First-principles data

formula & symmetry & method & result \\
\hline
ReSSe & P63mc, hexagonal & PBE+D3(BJ) & mean density of states in a window of roughly ±0.2 eV centred on EF 0.724 states/eV per atom; G_VRH 35.69 GPa; Young's modulus (Voigt–Reuss–Hill average) 88.33 GPa; second-order elastic constant C11 148.6 GPa; second-order elastic constant C12 8.84 GPa; second-order elastic constant C13 35.72 GPa \\
LiNiOS & R3m, rhombohedral & WC & mean density of states in a window of roughly ±0.2 eV centred on EF 0.588 states/eV per atom; ⟨vF⟩ 2.727 10⁵ m/s \\